PBEsol gives Cu4CrFeSi2Se8 (Amm2) a cell volume per atom of 20.7 Å³ per atom.
PBEsol gives Pd2Au16In9 (Cm) (far pair) a D(E) averaged from about 0.4 eV below to about 0.4 eV above EF of 0.326 states/eV per atom.
r²SCAN gives ScPt2Si (Cmcm) a heat of formation of -1.22 eV per atom.
AM05 predicts that Ni3N (P6322) has a D(E) averaged from about 0.4 eV below to about 0.4 eV above EF of 0.720 states/eV per atom.
optB88-vdW gives a Mn_{Zr} center in rock-salt ZrC (Fm-3m) (1 in 16) (remark: doubtful: it includes the strain energy of another functional's geometry) a ΔE_sub of 3.85 eV.
HISS predicts that the YSbS3(010) surface (P21/m) (10.1 Å film) has an electron affinity of 3.27 eV.
MS1 gives ZrNb3Ti2Ge4 (Amm2) (remark: doubtful: it includes the strain energy of another functional's geometry) a heat of formation of -0.69 eV per atom.
GAM gives S substituting for O in CuO (P42/mmc) (1 in 16) (remark: doubtful: a missing or small moment may come from starting with too little spin, or none) a ΔE_sub of 1.32 eV.